First-principles data

Fr2Li3Cl5 [C2/m]
functional: r²SCAN
remark: without LO-TO splitting
maximum zone-center phonon frequency (no LO-TO splitting): 387 cm⁻¹

Cu2NbAs2 [P-3m1]
functional: SG4
average DOS within approximately ±0.2 eV of the Fermi level: 0.632 states/eV per atom

Hf3SSe5 [P3m1]
functional: rev-vdW-DF2
remark: doubtful: it includes the strain energy of another functional's geometry
ΔHf: -1.43 eV per atom

Ta2VAlN2 [P4/nmm]
functional: GGA-PBEsol
ρ: 11.05 g cm⁻³
average nearest-neighbor distance ⟨dNN⟩: 2.162 Å
unit-cell edge length a: 3.038 Å
cell parameter along the c axis: 15.22 Å
avg. 1NN shell distance (V site): 2.119 Å

Ge3Si2C [P3m1], ε_biax = +0.8% in the (11-20) plane
functional: GGA-PBEsol
average DOS within approximately ±0.2 eV of the Fermi level: 0.093 states/eV per atom
strain energy Es: 1.464 meV per atom
mean biaxial stress (tension positive): 1.603 GPa

Li2BaTiO4 [I-42m], +1.5% uniaxial strain along [001]
functional: DFT-LDA
calculated band gap: 4.53 eV

TaWMo2C4 [P2/m]
functional: PET-OMat-S (machine-learned potential)
lowest optical phonon frequency at Γ (imaginary shown as negative): -183.9 cm⁻¹

Ga5Al3P8 [R3m]
functional: GGA-PBEsol
ΔHf: -0.47 eV per atom